Simulation summary

## CaYTiNbO6 in Cc, double counting: following, bands: pbesol, kelvin: 600
PBEsol+DMFT at 600 K results
magnetic ions' share of the states at the poorer edge of the gap by DMFT, taken as 0 if there is no gap or a wide band sets it: 0.00 %

## Pd8NiB in No. 12, double counting: fixed, bands: pbesol, kelvin: 600
PBEsol+DMFT at 600 K with a fixed double counting results
magnetic ions' share of the states at the poorer edge of the gap by DMFT, taken as 0 if there is no gap or a wide band sets it: 0.00 %

## V2Tl2O7 in No. 227, double counting: following, bands: pbesol, kelvin: 600
PBEsol+DMFT at 600 K results
magnetic ions' share of the states at the poorer edge of the gap by DMFT, taken as 0 if there is no gap or a wide band sets it: 0.00 %
quasiparticle weight by DMFT: 0.72

## AlMn2NbC2 in No. 194, double counting: fixed, bands: pbesol, kelvin: 600
PBEsol+DMFT at 600 K with a fixed double counting results
magnetic ions' share of the states at the poorer edge of the gap by DMFT, taken as 0 if there is no gap or a wide band sets it: 0.00 %